Computed values

When an O vacancy with 2 N in place of 2 O beside it near the interface of monoclinic HfO2(001) on amorphous SiO2 (0.7 Å inside the m-HfO₂ layer, measured from interface 1) is calculated with TASK (remark: one site in one model; involves a charge at which two N have bonded as N2 or its anion; the defect moves or rebonds away from this site; a nearby site is lower; a lower state of another sort isn't counted; the same calculation in HSE06 missed its lab check), the trap energy above the monoclinic HfO₂ valence band, +5/+2 transition is 0.94 eV.

We ran LC-ωPBE-D3(BJ)/SMD//B3LYP-D4 on the aqueous oxidation of the Ge-Si bond of GeH2-Si on an edge of a ten-atom cage cut from silicon and capped with H, as on a (100) face, with Si elsewhere (a cluster model of SiGe) by H2O2 (3 extra explicit H2O, [etchant] = 1 M, multistep oxidation pathway) (remark: this method missed its lab check; the change with temperature is unreliable; ωB97M-V's barriers for Ge and SiGe are far above those from measured etch rates) and found that its common logarithm of the transition-state theory (TST) rate per bond per second in 1 molar etchant at 80 °C is -12.0.

We ran rev-vdW-DF2 on AlCl3 adsorbed on Al/Ni-terminated NiAl(110) precovered with 2.4 acac per nm² (1.64 nm² cell, acac: acetylacetonate) (remark: this method missed its lab check on clean surfaces; the clean surface's cell may differ in width) and found that its weakening of adsorption relative to the clean surface (positive if weaker) is -0.05 eV.

We ran rev-vdW-DF2 on the reaction Co(EtCp)* + H* → Co* + EtCpH* on Co/Si-terminated CoSi2(110) (EtCpH: 1-ethylcyclopentadiene) and found that its stretched Co-C bond length in the TS geometry (bond breaking) is 2.25 Å, its C-H bond length in the transition state (forming bond) is 1.47 Å, its magnitude of the imaginary frequency at the transition state in the rigid-slab approximation is 1070 cm^-1, its net QTAIM charge on the adsorbate in the transition state is -0.28 e and its zero-point energy contribution to the forward activation barrier is -0.14 eV.

When Sb_2 cluster on 1L-MoSe₂ (lowest-energy isomer identified, without surface reaction) is calculated with GGA-PBEsol (remark: the same calculation in r2SCAN+rVV10 missed its lab check), the energy per atom to break the cluster up completely into isolated adatoms on the surface is 1.52 eV, the dissociation energy for loss of one atom as an isolated adatom is 3.05 eV and the cluster binding energy per atom with respect to atoms in vacuum (> 0 if bound) is 1.85 eV.

When (CH3)2NNH2 adsorbed on Mo(110) precovered with 10.7 CO per nm² (1.12 nm² cell) is calculated with r2SCAN+rVV10//rev-vdW-DF2 (remark: the same calculation in rev-vdW-DF2 missed its lab check on clean surfaces), the adsorption energy E_ads (negative = bound) is -1.56 eV and the weakening of adsorption relative to the clean surface (positive if weaker) is 0.42 eV.

We ran r2SCAN + T-matrix and Boltzmann transport on Pt in an interstitial position in 2H-AlN (charge q = 0, n_def = 1×10²⁰ cm⁻³) (remark: this method missed its lab check) and found that its average phonon-defect scattering rate at 2 THz is 37 ns⁻¹, its average phonon-defect scattering rate at 3 THz is 150 ns⁻¹, its average phonon-defect scattering rate at 4 THz is 210 ns⁻¹, its average phonon-defect scattering rate at 6 THz is 160 ns⁻¹, its average phonon-defect scattering rate at 8 THz is 170 ns⁻¹ and its average phonon-defect scattering rate at 12 THz is 210 ns⁻¹.

When Fe in an interstitial position in α-GaN (net charge: +2, number of unpaired electrons: 4) is calculated with r2SCAN + T-matrix (remark: not checked against measurements; the defect's scattering is probably a little low; a charged defect's resonance can depend on the cell's size; leaves out scattering by the defect's spin or reorientation), the f_res,min from the phonon scattering phase shifts, sharp or broad resonance is 2.9 THz.